compound, space group, system, theory, remark, result
bare m-HfO₂(1̄11) surface, -, "surface Hf atom (bonded to 6 O, and to F of the adsorbate; 0.9 Å below the adsorbate-free surface's top heavy atom; one of 2 alike) beside reacted hexafluorobutadiene (split into C4F5 (on Hf and O) and F (on Hf)), adsorbate coverage of 0.76 per nm²", r²SCAN ΔSCF on r²SCAN+rVV10 geometries, "its lab check passed, but had no case like this; its calibration, in a metal, may not carry over; other products may be lower; less sure for a transition metal in a compound", "Hf 4f7/2 core-level binding energy (CLBE, from the surface's pre-adsorption vacuum level, aligned to one measured peak) 21.73 eV"
Cl_O defect in a-In-Ga-Zn-O with a cation ratio of In:Ga:Zn = 1:3:6, -, "O site originally coordinated by three In (2.12, 2.29, 2.41 Å) and one Zn (2.15 Å)", HISS, a learned potential made the glass; not checked against measurements; one site in one model; includes a lasting rearrangement of the glass, "reaction energy for filling the oxygen vacancy with ½Cl₂ (charge state 0 → +1, Fermi level at the CBM, negative if favorable) -2.72 eV; reaction energy for filling the oxygen vacancy with ½Cl₂ (charge state +2 → +1, Fermi level at the CBM, negative if favorable) -3.02 eV"
the reaction AlCl2I* → AlClI* + Cl* on Al/Ir-terminated IrAl(110), -, -, RPBE//rev-vdW-DF2, this method puts whole depositions too far uphill, ΔrE for separately adsorbed species 0.33 eV
InGaZnO₄ with an amorphous structure, -, "O atom (bonded to 2 In, 1 Ga and 1 Zn; 3.69 Å from the defect) at an O vacancy holding one H (charge +1; as H on metal; the missing O was bonded to 1 In and 2 Ga; nearest metals Ga at 1.9 Å, Ga at 2.1 Å, In at 2.3 Å, Zn at 2.8 Å and Zn at 3.1 Å)", r2SCAN, such values missed their lab check; a learned potential made the glass; includes a lasting rearrangement of the glass, oxygen-17 quadrupolar coupling C_Q 4.80 MHz; EFG asymmetry parameter η 0.44
the Ni vacancy on Ni/Si-terminated MnP-type NiSi(010), -, ideal cut, r2SCAN, not checked against measurements; its lowest form is Si vacancy plus Ni vacancy plus Si on Ni's site plus Ni adatom; a lower path may exist; a lower form of the defect may exist; this ideal face wouldn't be stable in equilibrium, "attempt frequency ν0 (Vineyard) along [100] 18 THz; imaginary frequency at the top of the migration barrier along [100], given as a positive number 1.1 THz"
gas-phase electron-impact dissociative ionization TeOF₄ + e⁻ → F⁺ + TeOF₃ + 2e⁻, -, -, ωB97M-V//ωB97X-D3(BJ), not checked against measurements, 0 K thermochemical limit for the reaction 20.47 eV
pristine MgO(100), -, "etch step SF4(g) → F (on 1 Mg) + SF3 (on 2 Mg and 1 O) (SF4 breaking its S-F bond), simulation box with 1.41 nm² in-plane area", r²SCAN+rVV10, -, ΔE_ZPE for forming the product from the separated reactants 0.02 eV
isolated Mo adatom on Cu(111) whose top layer contains Zn at a fraction of 1/4, -, -, r²SCAN+rVV10, the added element's arrangement is assumed, "closest Cu separation at the energetically most favourable adsorption site 2.57 angstrom; height h at the preferred adsorption site, above the top atom of the clean surface 1.92 angstrom; Bader charge at the most stable site 0.40 e; adatom spin moment magnitude (Hirshfeld) at the preferred adsorption site 4.09 Bohr magnetons"
interstitial P in the Ir(111) subsurface, -, "P in its lowest-energy position at 2.15–4.3 Å depth, 1.7 atoms nm⁻²", RPBE on rescaled rev-vdW-DF2 geometries, the same calculation in rev-vdW-DF2 missed its lab check on pure metals; a host atom moved far off its site, E_abs(P) vs. PH₃(g) − 3/2 H₂(g) (exothermic if < 0) 2.71 eV; energy relative to adsorbed P 4.63 eV
TiCu2P, I41/amd, r2SCAN structure, HSE06 + Boltzmann transport with a constant relaxation time, the same calculation in r2SCAN missed its lab check on Hall coefficients for a constant mean free path; the mean Hall coefficient's sign depends on the scattering that is assumed, "ordinary Hall effect (OHE) coefficient in a weak a-axis magnetic field at 295 K (negative for electrons) 0.342 ×10⁻¹⁰ m³/C; low-field ordinary Hall coefficient RH at 295 K for B ∥ c -0.553 ×10⁻¹⁰ m³/C; ordinary Hall coefficient R0 in the weak-field limit at 295 K, averaged over directions (negative for electron-like carriers) 0.044 ×10⁻¹⁰ m³/C"
oxygen vacancy near the a-Al₂O₃/a-InGaZnO₄ interface, -, "layer: amorphous InGaZnO₄, distance from interface 2: 2.5 Å, bonded atoms: 1 Ga + 2 In + 1 Zn, Fermi level: VBM of a-InGaZnO₄, reference: O₂ molecules", r2SCAN, one site in one model; not converged with the cell's size; not checked against measurements, ΔHf (q = 0) 3.85 eV
Σ5 (001) twist grain boundary in rock-salt TiC, -, -, r2SCAN, not checked against measurements, work of separation 1.60 J/m^2